DFT results

Boltzmann equation in r²SCAN run on SrY2O4 in Pnma, temperature: 700 finished: BTE-calculated mean phonon thermal conductivity κph at 700 K using the r²SCAN functional = 2.05 W/(m K), 700 K lattice thermal conductivity (LTC) in the lowest-κ direction from r2SCAN Boltzmann transport calculations = 1.52 W/(m K), r2SCAN Boltzmann-transport lattice thermal conductivity anisotropy (highest/lowest direction) at 700 K = 1.98, r2SCAN BTE mode-averaged phonon linewidth normalized by frequency at 700 K = 6.84 %, fraction of the phonon thermal conductivity carried by interband tunneling at 700 K (r2SCAN BTE) = 31.41 %